Calculated properties

| compound | symmetry | functional | remark | enthalpy of formation [eV atom⁻¹] | measured |
|---|---|---|---|---|---|
| K2TeBr4I2 | I4/m | r2SCAN-L | doubtful: it includes the strain energy of another functional's geometry | -1.13 | - |
| Cs2AuCl | P4/mmm | DFT-r2SCAN | - | -1.30 | - |
| Zr3Ir6FeCo2 | C2/m | vdW-DF-cx | not the ground state; doubtful: it includes the strain energy of another functional's geometry | -0.55 | - |
| CoNiAg | I4mm | BEEF-vdW | - | 0.24 | - |
| NbPdSi | P63/mmc | SevenNet-0 (machine-learned potential) | - | -0.58 | - |
| AgAlSeS | I212121 | vdW-DF-cx | - | -0.72 | - |
| HfZrZn2 | P4/mmm | DFT-r2SCAN | - | -0.28 | - |
| La2Ni2GeSi | P-6m2 | RPA@r2SCAN | doubtful: it includes the strain energy of another functional's geometry | -0.67 | - |
| Mn2SnSe4 | Cmmm | AM05 | doubtful: it includes the strain energy of another functional's geometry | -0.30 | - |
| ilmenite-type magnesium metagermanate | R-3 | DFT-PBEsol | - | -2.27 | MgGeO3 (phase not stated): formation enthalpy -1208.3 kJ/mol (298 K) |
| Be2Zn3CdSe4Te2 | P1 | DFT-PBEsol | - | -0.55 | - |
| V2SnPtS8 | P3m1 | r2SCAN+rVV10 | - | -0.78 | - |
| AlTaSe4 | P2/c | DFT (LDA) | doubtful: it includes the strain energy of another functional's geometry | -0.66 | - |
| ReTiB2 | Amm2 | SOGGA11 | - | -0.63 | - |
| AuSbSn | F-43m | DFT (LDA) | - | -0.08 | - |
| Co2In2Ge | P-3m1 | DFT-HSE06 | - | 0.19 | - |
| Ag2HgSiTe4 | I-42m | DFT-HSE06 | - | -0.20 | - |
| CdZnTe2 | P3m1 | DFT-r2SCAN | - | -0.54 | - |
| Ta2VIr3Rh3Zn3 | Imm2 | DFT-HSE06 | - | -0.71 | - |
| La3YLu2Se3S3 | Cm | DFT-r2SCAN | - | -2.21 | - |
| AgMnInTe3 | P1 | r2SCAN+rVV10 | doubtful: it includes the strain energy of another functional's geometry | -0.39 | - |
| Y2PdPtAu2Ag2 | C222 | MACE-MPA-0 (machine-learned potential) | doubtful: it relaxed to a cell whose proportions differ from the given one's by over 8% | -0.64 | - |
| CsInS2 | C2/c | MACE-MPA-0 (machine-learned potential) | - | -0.93 | - |
| TiAuZn2 | F-43m | LAK | - | -0.20 | - |
| HfTi2Mo | Immm | RPA@r2SCAN | - | -0.02 | - |
| D019 La3Al | - | SevenNet-0 (machine-learned potential) | - | -0.22 | - |
| TaV2N | C2/m | vdW-DF3-opt1 | - | -0.86 | - |
| Y4SbAs3 | Pm-3m | DFT-r2SCAN | - | -1.69 | - |
| Mg2CdZn3O6 | P3m1 | MACE-MPA-0 (machine-learned potential) | - | -1.83 | - |
| CsAgH3 | I4/mmm | DFT-HSE06 | - | 0.02 | - |
| TaNbN | P4/nmm | DFT-HSE06 | doubtful: it includes the strain energy of another functional's geometry | -0.81 | - |
| Sr2Ni4Si3Ge | Amm2 | DFT-r2SCAN | - | -0.56 | - |